## Y3Ru2Tl in P4/mmm
DFT-r2SCAN results
electron occupation of the 4d subshell per yttrium atom: 2.0
E$_F$-referenced center of mass of the occupied Y 4d partial DOS: -1.87 eV
electron occupation of the 4d subshell per ruthenium atom: 7.5
E$_F$-referenced center of mass of the occupied Ru 4d partial DOS: -1.64 eV
electron occupation of the 6s subshell per thallium atom: 1.3
E$_F$-referenced center of mass of the occupied Tl 6s partial DOS: -6.83 eV

## Fe$_2$Co$_5$AlB$_2$ in P4/mbm
DFT-r2SCAN results
electron occupation of the 3d subshell per iron atom: 6.5
E$_F$-referenced center of mass of the occupied Fe 3d partial DOS: -3.58 eV
electron occupation of the 3d subshell per cobalt atom: 7.9
E$_F$-referenced center of mass of the occupied Co 3d partial DOS: -2.36 eV
electron occupation of the 3p subshell per aluminum atom: 2.5
E$_F$-referenced center of mass of the occupied Al 3p partial DOS: -4.12 eV